Calculated properties

formula & system & functional & remark & result \\
\hline
bare Ru(0001) & reaction C6H9* + H2O → BuCCH + OH* at a full inhibitor layer of 1-hexyne (bound by BuCCH → C6H9* + ½ H2; 6.3 per nm²), 1.57 nm² cell & rev-vdW-DF2//r2SCAN+rVV10 & r2SCAN+rVV10 missed its lab check on layers' densities and losses; other bonds change too & ΔE$_{rxn}$ (separated reactants → adsorbed products) 0.50 eV; overall energy change of reaction from isolated reactants to isolated products 2.17 eV; byproduct desorption energy, E$_{des}$ 1.67 eV \\
bare TiN(100) surface & reaction [C4H3S]* + Mo(CO)6 → [C4H3S]Mo(CO)5* + CO at a full inhibitor layer of thiophene (bound by thiophene → C4H3S* + ½ H2; 3.9 per nm²), 1.78 nm² supercell & r2SCAN+rVV10 & not checked against measurements; other bonds change too & ΔE$_{rxn}$ (separated reactants → adsorbed products) 0.62 eV; overall energy change of reaction from isolated reactants to isolated products 0.47 eV \\
bare amorphous HfO2 & reaction [C6H6N]* + Ru(tmm)(CO)3 → [C6H6N]Ru(tmm)(CO)2* + CO (Ru(tmm)(CO)3 = tricarbonyl(trimethylenemethane)ruthenium) at a full inhibitor layer of aniline (bound by aniline → C6H6N* + H*; 1.7 per nm²), less one molecule per cell,, 1.19 nm² cell & HSE06-D3(BJ)//r2SCAN+rVV10 & not checked against measurements; one patch of a glass that a learned potential made; the reference layer relaxed to a lower form & ΔE$_{rxn}$ (separated reactants → adsorbed products) -0.26 eV; overall energy change of reaction from isolated reactants to isolated products 0.00 eV \\
clean (111) surface of platinum & reaction [C4H9O3P]H* + HfCl4 → [C4H9O3P]HfCl3* + HCl at a full inhibitor layer of butylphosphonic acid (bound by BuPO3H2 → PC4H10O3* + ½ H2; 4.8 per nm²), 1.67 nm² supercell & r2SCAN+rVV10 & not checked against measurements & overall energy change of reaction from isolated reactants to isolated products -0.13 eV \\
amorphous Si3N4 with 4.3 NH2 and 4.3 NH per nm², carrying the product of N-H* + Ru(EtCp)(NC4H4) → N-Ru(EtCp)* + pyrrole & reaction Ru(EtCp)* + H2 → RuH(EtCp)* + H* (with that H on an atom that held the fragment), 1.16 nm² cell & r2SCAN+rVV10 & not checked against measurements; its edge-sharing tetrahedra may be unusually reactive; one patch of a glass that a learned potential made; the precursor's own reaction is doubtful; the slab has a lower form & ΔE$_{rxn}$ (separated reactants → adsorbed products) -0.30 eV \\
a-SiO$_2$ (4.1 OH/nm²) & reaction O-[C10H23Si]* + HfCp(NMe2)3 → O-Hf(C5H5)(NMe2)2* + [C10H23Si]NMe2 (HfCp(NMe2)3 = (cyclopentadienyl)tris(dimethylamido)hafnium) at a full inhibitor layer of (dimethylamino)dimethyl(octyl)silane (bound by SiMe2(nOct)(NMe2) + H* → SiC10H23* + C2H7N; 2.8 per nm²), 1.45 nm² supercell & optB88-vdW//r2SCAN+rVV10 & not checked against measurements; a spectator ligand has slipped on or left its metal; one patch of a glass that a learned potential made; the slab has a lower form & ΔE$_{rxn}$ (separated reactants → adsorbed products) 1.93 eV \\
a-Al$_2$O$_3$ (7.2 OH/nm²) & reaction O-H* + Ru(acac)3 → O-Ru(acac)2* + Hacac (Ru(acac)3 = tris(acetylacetonato)ruthenium), 2.22 nm² supercell & r2SCAN+rVV10 & not checked against measurements; one patch of a glass that a learned potential made; other bonds change too; the product isn't quite the equation's; the slab has a lower form & overall energy change of reaction from isolated reactants to isolated products 0.67 eV \\
a-WO$_3$ surface (4.1 OH nm⁻²) representing the native oxide of tungsten & reaction O-[C5H13O2Si]* + HfCl4 → O-HfCl3* + [C5H13O2Si]Cl at a full inhibitor layer of trimethoxy(propyl)silane (bound by Si(nPr)(OMe)3 + H* → SiC5H13O2* + CH4O; 2.0 per nm²), less one molecule per cell,, 1.46 nm² supercell & HSE06-D3(BJ)//r2SCAN+rVV10 & not checked against measurements; one patch of a glass that a learned potential made; the by-product is still bonded & reaction energy from separated reactants to an intermediate with the byproduct still bound 0.57 eV \\